Tl2MnTi2Se6 [C2/m, monoclinic] by hybrid DFT (HSE06) => calculated minimum direct band gap 0.99 eV, calculated fundamental gap including spin–orbit effects 0.67 eV
Sc2Pt5Ga [Pbam, orthorhombic] by DFT (r2SCAN) => Fermi-level density of states g(E_F) in the presence of SOC 0.48 per eV per atom